Simulation summary

the ordered InGa0.5Al0.5S3 (110) surface (No. 15) (8.3 Å thick layer) was studied in DFT (r2SCAN), where its theoretical band gap E_g equals 2.09 eV.

A sheet of UO2Br (Cmcm) (1 layer) was studied in r2SCAN+D3(BJ), where its theoretical band gap E_g equals 0.35 eV.

Cu4Mg2TiSnS2Te6 (No. 8) was studied in hybrid DFT (HSE06), where its theoretical band gap E_g equals 1.35 eV.

Cd3Hg3S4Se2 (No. 1) was studied in hybrid DFT (HSE06), where its theoretical band gap E_g equals 0.92 eV.

Ga4BNP4 (No. 8) was studied in HSE03, where its theoretical band gap E_g equals 1.01 eV.

the SrMg2As2 (11-20) surface (No. 164) (13.2 Å thick layer) was studied in HISS, where its theoretical band gap E_g equals 2.21 eV.

Within hybrid DFT (HSE06), the FePt4Pd4 (110) surface (No. 139) (11.6 Å thick layer) is found to have a theoretical band gap E_g of 0.00 eV.

Within HSE12s, HfV3C4 (No. 166) is found to have a theoretical band gap E_g of 0.00 eV.

Within DFT (r2SCAN), the (010) surface of Ta2Nb3Ru (Cmmm) (20.4 Å film) is found to have a theoretical band gap E_g of 0.00 eV.

Within DFT (LDA), PtSeTe (No. 156) is found to have a theoretical band gap E_g of 0.00 eV.

SnPbTi2O6 (No. 107) was studied in mBEEF (remark: doubtful: it relaxed to a cell whose proportions differ from the given one's by over 8%), where its theoretical band gap E_g equals 1.71 eV.

Within hybrid DFT (HSE06), the ordered ZnSe0.4Te0.6 (100) surface (No. 44) (8.3 Å thick layer) is found to have a theoretical band gap E_g of 2.73 eV.

Within DD-RSH-CAM, MgGa2O4 (No. 160) is found to have a theoretical band gap E_g of 6.12 eV.

Within HSE12s, Ca5S4Se (C2/m) is found to have a theoretical band gap E_g of 3.31 eV.

Within hybrid DFT (HSE06), MnPbTeO6 (No. 149) (remark: not the ground state) is found to have a theoretical band gap E_g of 2.38 eV.

Within hybrid DFT (HSE06), a (100) film of Ta7Mo (~9 Å slab cut parallel to the {110} planes of the cubic parent structure) is found to have a theoretical band gap E_g of 0.00 eV.